DFT results

Q: What does DFT-r2SCAN give for NiPd3Al4 (space group P4/mmm)?
A: The ε″ (interband, 3 eV) is 9.8 and the ε″ (interband, 5 eV) is 6.2.

Task: estimate the DFT-r2SCAN result for scandium zirconium arsenide (Sc2ZrAs2) (space group P4/mbm, #127).
Answer: ε″ (interband, 0.5 eV) 45, ε″ (interband, 0.75 eV) 30, ε″ (interband, 1 eV) 21, ε″ (interband, 1.25 eV) 15, ε″ (interband, 1.5 eV) 16 and ε″ (interband, 2 eV) 16

Task: estimate the DFT-r2SCAN result for Sc4RuGa3 intermetallic (space group P4/mmm, #123).
Answer: ε″ (interband, 0.5 eV) 17, ε″ (interband, 0.75 eV) 10, ε″ (interband, 1 eV) 19, ε″ (interband, 1.25 eV) 29, ε″ (interband, 1.5 eV) 34 and ε″ (interband, 2 eV) 27

Q: What does DFT-r2SCAN give for Ca2PdZn7 intermetallic (space group P-4m2, #115)?
A: The ε″ (interband, 3 eV) is 4.5 and the ε″ (interband, 5 eV) is 4.8.

Task: estimate the DFT-r2SCAN result for LaZrZn4 intermetallic (space group P6/mmm, #191).
Answer: ε″ (interband, 3 eV) 10 and ε″ (interband, 5 eV) 11

Task: estimate the DFT-r2SCAN result for Ta2Co3Ni3 intermetallic (space group Pmmm, #47).
Answer: ε″ (interband, 0.5 eV) 22, ε″ (interband, 0.75 eV) 25, ε″ (interband, 1 eV) 31, ε″ (interband, 1.25 eV) 36, ε″ (interband, 1.5 eV) 42 and ε″ (interband, 2 eV) 46

Q: What does DFT-r2SCAN give for lanthanum osmium silver carbide (La2OsAgC) (space group P4/mmm, #123)?
A: The ε″ (interband, 3 eV) is 9.7 and the ε″ (interband, 5 eV) is 5.9.

Task: estimate the DFT-r2SCAN result for Ca2RuGa6 (space group P-3m1).
Answer: ε″ (interband, 3 eV) 15 and ε″ (interband, 5 eV) 6.8